DFT results

Formula	Symmetry	Case	Method	Remark	Result
one H2 molecule on free-standing graphene with a divacancy whose 4 rim atoms are replaced by O	-	-	HSE06-D3(BJ) on r2SCAN+rVV10 geometries	r2SCAN+rVV10 missed its lab check on the few such cases measured; partly strain, at r2SCAN+rVV10's lattice constant	permeation transition-state energy relative to the gas phase 2.10 eV; penetration barrier relative to the physisorption minimum 2.17 eV
amorphous SiN:H containing 20 at.% hydrogen (modeled as Si44N62H26)	-	reaction Si-N + CH3OH → Si-OCH3 + H-N of one molecule with one Si-N bond, single representative site, r(Si–N) = 1.76 Å, 4 N on the attacked Si, 1 H + 2 Si on the leaving N, angles to the bond 103°/121°	r2SCAN on r2SCAN+rVV10 geometries	barely checked against measurements; the glass is a bond-switching model; probably about 0.2 eV too low, to judge by coupled cluster on molecules; the attacked bond doesn't fully break	ΔE‡ (relative to the separated gas molecule and glass) 3.03 eV
amorphous SiO2 with 4.1 OH per nm²	-	band of the symmetric N-C stretch of CH3 bonded to N (mixed with the rock of CH3 bonded to N; one mode per cell) at the reacting site after the step O-H* + SiMe3(NMe2) → O-SiMe2(NMe2)* + CH4, 1.5 nm² cell	rev-vdW-DF2	one small patch, and a learned potential made the glass; the product may have lower forms	mean length of the bonds involved in the stretch 1.479 Å
the reaction CH3C(CH)O* → CH3CO* + CH* on Ir(111)	-	-	harmonic transition-state theory on r2SCAN+rVV10//rev-vdW-DF2	the same calculation in rev-vdW-DF2 missed its lab check on barriers	lg(k_fwd/s⁻¹) at 200 °C 6.8; lg(k_fwd/s⁻¹) at 300 °C 7.8; lg(k_fwd/s⁻¹) at 400 °C 8.5; log10 of the reverse rate constant in s⁻¹ at 300 °C, per site at unit coverages 1.8
gas-phase reaction SiH3(nBu) → SiH3 + nBu	-	-	a collision-limit estimate on r2SCAN-D4//PBE0-D3(BJ)	not checked against measurements	log10 of an upper bound on the high-pressure rate constant in s⁻¹ at 200 °C -16.4; log10 of an upper bound on the high-pressure rate constant in s⁻¹ at 300 °C -10.2; log10 of an upper bound on the high-pressure rate constant in s⁻¹ at 400 °C -5.8
CH2CNCH2 adsorbed on the Al/Rh-terminated RhAl(110) surface	-	-	rev-vdW-DF2	-	q_Bader(ads) -1.22 e; adsorbate-induced work function change, one adsorbate per 1.01 nm² -0.59 eV; highest-frequency harmonic mode of the adsorbate 3113 1/cm
the MnP-type NiSi(010) / hcp Ti(0001) junction	-	listed from the bottom up, matched at 1:4 surface cells, strained by up to 2.7%, each crystal's close-packed rows turned from the last one's by 13°	PBEsol + Landauer transport	the same calculation in r2SCAN missed its lab check on sharp joins of pure metals; an idealized interface; a lower structure may exist	ASR (area-specific resistance) 5.09 fΩ m²; average reflection probability for electrons incident from the lower NiSi 74.6 %; average probability that an electron coming from the upper Ti is reflected 79.4 %; Landauer conductance divided by cross-sectional area 0.1513 ×10¹⁵ S/m²
substitutional P on the Se sublattice next to an adjacent V_Se in the same Se sublayer of unsupported monolayer 2H-WSe2	-	-	dielectric-dependent range-separated hybrid r2SCAN	a charge is only barely stable	charge state with the lowest formation energy at midgap EF -1 e; upper end of the range of stable charges 1 e; lowest stable charge state -1 e
non-crystalline In-Zn oxide of metal composition In:Zn = 1:1	-	In atom (bonded to 5 O at 2.06 to 2.21 Å), sample 4, generated by quenching, no defect introduced	r²SCAN	such values missed their lab check, which had only other elements; a learned potential made the glass	¹¹⁵In NQCC (C_Q) 201 MHz; EFG asymmetry parameter η 0.84
bare Mo(110)	-	reaction C4H10N* → C4H8 + NH2* at a full inhibitor layer of butylamine (bound by BuNH2 → C4H10N* + ½ H2; 5.9 per nm²), 1.54 nm² cell	optB88-vdW//r2SCAN+rVV10	r2SCAN+rVV10 missed its lab check on layers' densities and losses; a lower path may exist	energy barrier 1.57 eV
β-Si3N4 (0001) facet functionalized with NH2 at 6.0/nm² and NH at 6.0/nm²	-	Si atom (in C4H13N2Si; bonded to H and 2 N, and to N of the surface) of the adsorbed product of the step N-H* + SiH(NMe2)3 → N-SiH(NMe2)2* + HNMe2, adsorption density 0.67 nm⁻²	r2SCAN on r2SCAN+rVV10 geometries	the product may have lower forms	ground-state partial charge on Si from Bader analysis 2.99 e; Bader charge on Si in the core-hole state, including the charge of the hole 2.77 e; adsorbate Bader electron gain in the core-hole state (overstates charge transfer) 0.32
O-vacancy defect in a-InGaZnO4 cooled at 3 K ps⁻¹	-	model 3 (168 atoms/cell), Fermi level at EC, reservoir ½O2	r²SCAN	a learned potential made the glass; not checked against measurements	site-minimum formation energy, charge +2 2.05 eV; site-minimum formation energy, charge 0 2.62 eV
gas-phase reaction ScBr → Sc + Br	-	-	CCSD(T)//PBE0-D3(BJ)	not checked against measurements; a ground state's spin is unsure; the program warned about an electronic state	bond strength as the dissociation enthalpy at T = 298 K 372.4 kJ/mol
Y,Ta-codoped polar orthorhombic HfO2 (Pca2₁) with 6.25% Y and 6.25% Ta on the cation sites	-	(001) layer strained biaxially by -2%, random alloy modelled by a single Hf28Y2Ta2O64 SQS, no domain walls, long axis as 1 and polarization direction as 3, fluorite taken as the nonpolar reference	PBEsol	not checked against measurements	piezoelectric coefficient e33 -0.77 C m⁻²; piezoelectric coefficient e31 -0.89 C m⁻²; piezoelectric coefficient e32 -1.41 C m⁻²; piezoelectric coefficient e15 -0.01 C m⁻²; piezoelectric coefficient e24 0.86 C m⁻²
Si–N bond cleavage in SiH3–NHSiH3 (cluster model of H-rich nitride or polysilazane) by H3PO4 in aqueous solution	-	3 extra explicit H2O, [etchant] = 1 M, direct route, no adduct	LC-ωPBE-D3(BJ)/SMD//B3LYP-D4	this method missed its lab check; ωB97M-V's Si-N barriers are far below those from measured etch rates	overall free-energy barrier ΔG‡ (25 °C, largest climb from the reactants or any earlier minimum) 53.5 kJ/mol; per-bond log10 TST rate (rate in s⁻¹) for 1 M etchant at T = 25 °C 3.4
pristine W(110)	-	C atom (bonded to 3 H and Si; one of 3 alike) of intact adsorbed SiMe3Cl, adsorption density 0.88 nm⁻²	r2SCAN ΔSCF on r2SCAN+rVV10 geometries	not checked against measurements; at best metastable, as a reacted form is lower	C 1s core-level shift relative to C bonded to 3 H and Si in gas-phase SiMe3Cl (adsorbate-free surface's work function added) -0.85 eV; initial-state part of the C 1s shift (relative to C bonded to 3 H and Si in gaseous SiMe3Cl, after adding the adsorbate-free surface's work function) 1.24 eV; final-state (screening) part of the C 1s shift (relative to C bonded to 3 H and Si in gaseous SiMe3Cl, after adding the adsorbate-free surface's work function) -2.09 eV
pristine Rh(111)	-	O atom (bonded to C) of intact adsorbed COS, adsorption density 1.01 nm⁻²	r2SCAN+rVV10	at best metastable, as a reacted form is lower	internuclear distance of the oxygen-carbon bond 1.15 Å; height relative to the topmost heavy atom of the surface before adsorption 3.4 Å
(B, La)-codoped w-AlN with B on 8.33% and La on 8.33% of cation sites	-	relaxed lattice parameters and positions (zero stress), one Al40B4La4N48 SQS, no configurational averaging	HSE06	-	κ⊥ (static, perpendicular to c, fixed strain) 10.19; κ33 (static, fixed strain) 11.30
decomposition of chemisorbed or physisorbed SiF3I to surface-bound SiF2I and F on Ni/Si-terminated NiSi(111)	-	-	RPBE//rev-vdW-DF2	only an estimate, as no saddle converged; the reactant is unbound in this method, so this means little	transition-state energy relative to the adsorbed reactant 0.77 eV
c-Si	-	complex formed by substitutional arsenic and carbon at an interstitial site, ground-state configuration in each charge state	DD-r2SCAN	-	relaxation volume for q = -1, EF at the VBM 6.9 Å3; V_rel (q = -1, EF = CBM) 9.6 Å3; biaxial strain coefficient of the defect formation energy ((001) plane, tensile positive), lowest value over all orientations, charge state -1, Fermi energy at the valence-band edge -158 meV/%; max. slope of formation energy vs. (001) biaxial tensile strain across orientational variants of the defect, q = -1, EF = VBM 153 meV/%; strain derivative of the defect formation energy for uniaxial stress along [110] (tensile strain positive), charge state -1, EF at the VBM, minimum over defect orientations -92 meV/%; maximum strain derivative of the defect formation energy over orientations, uniaxial tension along [110], charge state -1, Fermi level at the VBM 109 meV/%
the gas-phase reaction MoCl5(OiPr) → MoCl5 + OiPr	-	-	a collision-limit estimate on ωB97M-V//PBE0-D3(BJ)	not checked against measurements; unsure, as CCSD(T) disagrees	log10 of an upper bound on the high-pressure rate constant in s⁻¹ at 200 °C 0.8; log10 of an upper bound on the high-pressure rate constant in s⁻¹ at 300 °C 4.1; log10 of an upper bound on the high-pressure rate constant in s⁻¹ at 400 °C 6.4
hydroxylated (-111) face of monoclinic-phase HfO2 with singly coordinated OH at 2.3 nm⁻² and bridging OH at 2.3 nm⁻²	-	band of the antisymmetric Hf-O stretch of O bonded to three Hf (mixed with the skeletal bend at Hf bonded to Cl and six O; one mode per cell) at the reacting site before the step O-H* + O-HfCl3* → (O)2HfCl2* + HCl (earlier: HfCl4 binds at O-H and loses Cl as HCl), A_cell = 1.3 nm²	PBEsol	such values missed their lab check in r2SCAN+rVV10	harmonic frequency 654 1/cm
bare TiN(100) versus amorphous Si3N4 with 4.3 NH2 and 4.3 NH per nm²	-	initial uptake of tricarbonyl(trimethylenemethane)ruthenium after the inhibitor pyridine (100 Pa; a full layer wherever it stays), precursor at 10 Pa	transition-state theory on rev-vdW-DF2//r2SCAN+rVV10 (no better than guessing on published processes)	this method missed its lab check on sticking probabilities; first steps on ideal surfaces, not a film's selectivity; one patch of a glass that a learned potential made; the limits are for a further step that takes 1 s or no time; the slab has a lower form; this approach missed its lab check on selectivity; uptake on TiN(100) is rough	lower limit of log10 of the uptake rate on TiN(100) over that on Si3N4 at 150 °C -21.0; lower limit of log10 of the uptake rate on TiN(100) over that on Si3N4 at 250 °C -19.5; lower limit of log10 of the uptake rate on TiN(100) over that on Si3N4 at 350 °C -18.5; upper limit of log10 of the uptake rate on TiN(100) over that on Si3N4 at 150 °C -9.0; upper limit of log10 of the uptake rate on TiN(100) over that on Si3N4 at 250 °C -6.3; upper limit of log10 of the uptake rate on TiN(100) over that on Si3N4 at 350 °C -5.6
sublimation Ga2(C6H12NO)2(Me)4(s) → Ga2(C6H12NO)2(Me)4(g) (C6H12NO has SMILES CC([O-])=NC(C)(C)C)	-	molecular crystal, space group P-1, hypothetical packing copied from the Al analogue	rev-vdW-DF2	this method missed its lab check on differences between like compounds; a free molecule has an imaginary mode	zero-point energy contribution to the sublimation enthalpy -5.3 kJ/mol
bcc Nb Σ13(320)[001] symmetric tilt GB	-	-	RPBE	not checked against measurements	W_sep (work of separation) 3.21 J/m²
the aqueous cleavage of the Si-Cl bond of SiH3-Cl by HF	-	3 further explicit waters, etchant at 1 mol/L, associative path	LC-ωPBE-D3(BJ)/SMD//B3LYP-D4	this method missed its lab check; the change with temperature is unreliable; rough, as its top isn't a saddle	per-bond log10 TST rate (rate in s⁻¹) for 1 M etchant at T = 80 °C 5.5
gas-phase ligand exchange Rh(C2H4)2Cp + Al(CH3)3 → Rh(C2H4)2(CH3) + Al(CH3)2Cp	-	-	ωB97X-D3(BJ)	-	TS entropy at 298 K and 1 bar relative to separated reactants (singlet pathway, step 1 of 2) -215.6 J/(mol K); ZPE(TS) − ΣZPE(separated reactants) for step 1 of 2 on the singlet path 7.0 kJ/mol
gas-phase ion-pair formation e⁻ + SeH(NEtMe) → Se(NEtMe)⁺ + H⁻ + e⁻	-	-	ωB97M-V//ωB97X-D3(BJ)	not checked against measurements	thermochemical onset at 0 K 9.57 eV
non-polar orthorhombic (Pbcn) HfO2 with Mn on 3.12% of the cation sites and compensating vacancies on 1.56% of the O sites	-	stress-free, one quasi-random Hf31MnO63 cell	HSE06 on r2SCAN+rVV10 geometries	not checked against measurements	highest occupied energy level vs. that of the polar Pca2_1 polymorph, aligned on the anions 0.38 eV; conduction-band offset relative to the polar Pca21 phase (anion-aligned) -0.14 eV
bare C54-TiSi2(001)	-	C atom (in C2H6AlCl; bonded to 3 H and Al, and to Ti of the surface; one of 2 alike) of reacted AlMe2Cl (inserted into a surface bond), coverage 0.64 per nm²	r2SCAN+rVV10	the thin slab distorts; the surface is metastable, as it has a lower form; other products may be lower	min. C-H bond distance 1.09 Å; C-H bond length (max) 1.11 Å; internuclear distance of the carbon-aluminum bond 2.04 Å; adsorbate–surface C–Ti bond length 2.60 Å; height relative to the topmost heavy atom of the surface before adsorption 2.5 Å
the gas-phase dissociative ionization e⁻ + Hf(O)H → HfO + H⁺ + 2 e⁻	-	-	PBE0-D3(BJ)//ωB97X-D3(BJ)	not checked against measurements	thermochemical onset at 0 K 15.96 eV
4H-SiC	P63mc	Fe on C's site, 4H polytype, quasi-cubic (k) C site, charge +2, 2 unpaired electrons, Fe relaxed off the site, no free-carrier scattering, averaged over directions	PBEsol (partly with r2SCAN force constants) + T-matrix and Boltzmann transport	the same calculation in r2SCAN missed its lab check on dopants that give free carriers; the defect's scattering is probably a little low; leaves out scattering by the defect's spin or reorientation; may not be converged in the phonon mesh; from a small supercell, whose images affect the defect strongly; rough, as it relaxed to another structure than r2SCAN's; that move may be an artifact of one k-point; sensitive to a small gap between the defect's levels	phonon thermal conductivity at room temperature and a defect density of 1 × 10¹⁷ cm⁻³ 421 W/m·K; 300 K lattice thermal conductivity at a defect density of 1E18 cm-3 390 W/m·K; κL at room temperature with 1 × 10¹⁹ defects/cm³ 268 W/m·K; κph (T = 300 K, N_def = 1 × 10²⁰ cm⁻³) 116 W/m·K